Computed values

With isotropic Eliashberg theory in PBEsol, we obtain for lithium yttrium platinum arsenide (LiYPt2As2) (space group P6_3/mmc) an isotropic Migdal–Eliashberg critical temperature of 2.4 K.
Calculations on barium lead selenide (Ba3Pb2Se2) (space group R-3m) with r2SCAN+rVV10 yield a total magnetic moment per atom of 0.00 μB per atom.